Calculations on a (100)-oriented surface of Ba2PdPH in P21/m, no. 11 (13.0 Å slab) with GGA-PBEsol yield a γ_surf of 0.22 J m⁻².

Calculations on a (110)-oriented surface of CoCuInBi in Pmc21, no. 26 (9.7 Å slab) with BEEF-vdW (remark: doubtful: it includes the strain energy of another functional's geometry) yield a γ_surf of 0.77 J m⁻².

Calculations on a (100)-oriented surface of KPdH in Cmcm, no. 63 (10.9 Å slab) with LDA (remark: doubtful: it includes the strain energy of another functional's geometry) yield a γ_surf of 0.34 J m⁻².

With r2SCAN+SOC, we obtain for the (100) surface of PdPtGe in I-4m2 (7.9 Å film) (remark: doubtful: it includes the strain energy of another functional's geometry) a γ_surf of 1.33 J m⁻².

Calculations on a (110)-oriented surface of CsVCl6 in F-43m, no. 216 (17.7 Å slab) with LDA (remark: doubtful: it includes the strain energy of another functional's geometry) yield a γ_surf of 0.08 J m⁻².

With r²SCAN, we obtain for the (010) surface of Sc6PAs5 in C2/m (5.7 Å film) a γ_surf of 1.54 J m⁻².

With PET-OMAD-S (machine-learned potential), we obtain for a (110)-oriented surface of HfNb2CN2 in I4mm, no. 107 (11.1 Å slab) a γ_surf of 1.41 J m⁻².

With HSE, we obtain for a (010)-oriented surface of Pb2SeTe in C2/m, no. 12 (11.1 Å slab) a γ_surf of 0.37 J m⁻².